Computed values

SnPt₆Hf in P4/mmm by r2SCAN => ε′(633 nm) 8.2, imaginary part of the dielectric function at 633 nm 31
AuCuPd in I4mm by r2SCAN => computed energy band gap 0.0 eV
TbBO₃ in Ama2 by r2SCAN => electron effective mass along the b axis 0.41 m_e, electron effective mass me* along the c direction 0.60 m_e, me*[100] 0.71 m_e
Ti₅La₄Si₄O₂₂ in C2/m by r2SCAN+U => average QTAIM charge of La 2.23 e, average QTAIM charge of Ti 2.14 e, average QTAIM charge of Si 3.33 e, average QTAIM charge of O -1.50 e
Co₃BiO₈ in C2/m by r2SCAN+U => ΔE to next VB (same spin) 0.00 eV
ScZnSn in P63/mmc by r2SCAN => unscreened intraband plasma energy 2.33 eV, minimum unscreened ħω_p over polarizations 2.03 eV, position of the lowest plasmon resonance 14.04 eV, total solar absorptance of an opaque surface 46 %, light transmittance τv of a 10 nm layer 21 %, energy width ΔE of the hyperbolic window 0.00 eV
alpha-ThSi2-type LaSi₂ in I4₁/amd by r2SCAN => ΔHf -0.7 eV per atom [measured: formation enthalpy -44.4 kcal/mol (298 K)]
Ru₅Zr₂MgB₂ in P4/mbm by r2SCAN => interband contribution to ε2 at 0.5 eV 78, interband contribution to ε2 at 0.75 eV 59, interband contribution to ε2 at 1 eV 39, interband contribution to ε2 at 1.25 eV 27, interband contribution to ε2 at 1.5 eV 20, interband contribution to ε2 at 2 eV 18
orthorhombic BaSi₂ by r2SCAN => electron density-of-states effective mass 1.2 m_e, CB effective density of states at 300 K 3.2e+19 cm⁻³, splitting between the lowest and second-lowest conduction bands 0.00 eV, effective mass of a hole (m*h) 0.67 m_e, effective hole mass for density of states calculations 1.0 m_e, effective density of states at the valence band edge at 300 K 2.6e+19 cm⁻³
SnNi₈Sc₃ in P3m1 by r2SCAN => avg. Bader vol. (Sc) 10.5 Å^3, avg. Bader vol. (Ni) 13.8 Å^3, avg. Bader vol. (Sn) 18.8 Å^3
FeBi₂CaO₆ in R3 by HSE06 => size of the largest magnetic moment inside any iron atomic sphere 3.99 Bohr magnetons, size of the largest magnetic moment inside any oxygen atomic sphere 0.23 Bohr magnetons, size of the largest magnetic moment inside any bismuth atomic sphere 0.12 Bohr magnetons
In₃Mg₅ in Fmmm by r2SCAN => unscreened intraband plasma energy 7.51 eV, minimum unscreened ħω_p over polarizations 6.91 eV, position of the lowest plasmon resonance 11.61 eV, −ε1/ε2 at 633 nm 1.4, total solar absorptance of an opaque surface 16 %, light transmittance τv of a 10 nm layer 14 %
LiAlS2 in Pna21 by r2SCAN => effective mass of holes in the c direction 1.9 m_e, hole eff. mass (a direction) 2.3 m_e, effective mass of holes in the b direction 4.3 m_e
Cu₃Te₄ in C2/m by r2SCAN+rVV10 => elastic constant C11 41.1 GPa, elastic constant C12 18.4 GPa, elastic constant C13 13.7 GPa, elastic constant C22 94.6 GPa, elastic constant C23 24.7 GPa, elastic constant C33 65.6 GPa
BiIn₆Mg₅ in Immm by r2SCAN => reflectance at 450 nm 84 %, reflectance at 550 nm 85 %, reflectance at 633 nm 85 %, reflectance at 650 nm 85 %
Ag2MnV2Te6 in C2/m by r2SCAN+rVV10 => plasma energy 1.68 eV, RMS Fermi velocity 2.91 ×10⁵ m/s, ρλ 62.6 ×10⁻¹⁶ Ω m², smallest intraband plasma frequency 1.15 eV, largest principal value of ωp 1.91 eV, ρλ along the most favorable axis 48.6 ×10⁻¹⁶ Ω m²
AgRhSc₂ in Fm3̄m by r2SCAN => ΔHf -0.6 eV per atom
Sc₂NiB₄O₁₀ in P2₁/c by r2SCAN+U shifted to the HSE06 gap => long-wavelength refractive index 1.88, ε∞ 3.52, index of refraction n for 589 nm light 1.90, long-wavelength refractive-index anisotropy 0.047, optical birefringence at 589 nm 0.050, Abbe value 53
FeBi₂F₈ in C2/m by HSE06 => computed energy band gap 3.4 eV
AlMgBa in Pnma by r2SCAN => L* 78, redness (a*) 1, b* (CIELAB color) -4, chroma C* 4
Pd5SbSe in P4/mmm by r2SCAN => reflectance at 450 nm 49 %, reflectance at 550 nm 51 %, reflectance at 633 nm 54 %, reflectance at 650 nm 55 %
CoNiSrF₆ in P3̄1c by HSE06 => computed energy band gap 5.2 eV
Y2FeSi in Amm2 by r2SCAN => Vzz at the Fe nucleus -3.85 ×10²¹ V/m², EFG asymmetry parameter η at the Fe site 0.62, Vzz at the Si nucleus 1.11 ×10²¹ V/m², EFG asymmetry parameter η at the Si site 0.86
BaAgCmTe₃ in Cmcm by r2SCAN+rVV10 => average electron effective mass 0.68 m_e